First-principles data

Formula  Symmetry  Case  Method  Remark  Ionization potential (IP) [eV]
clinoenstatite-type magnesium metagermanate  -  (001) face, 10.3 Å thick film  PBE  -  6.61
monoclinic indium scandium aluminum oxide (InScAl2O6)  P2_1/c, monoclinic  (001) face, 5.1 Å thick film  r2SCAN  -  6.59
orthorhombic ordered Mg0.5Zn0.5F2  Cmmm, orthorhombic  (100) face, 6.5 Å thick film  LDA  -  9.51
Bi3Sb3Se4Te5  -  ultrathin sheet  HSE06@PBE  doubtful  5.33
Cd4As2S  P3m1  (11-20) surface, 6.7 Å film  r2SCAN  -  5.34
zinc-blende Si0.5Ge0.5  -  (110) face, 9.8 Å film with H-terminated surfaces  r2SCAN+rVV10  -  4.65
H2NiO2  P-3m1  sheet, 1 layer  LDA  -  2.22
ScIn2AlN4  Cm  (010) surface, 3.4 Å film  PBEsol  -  4.80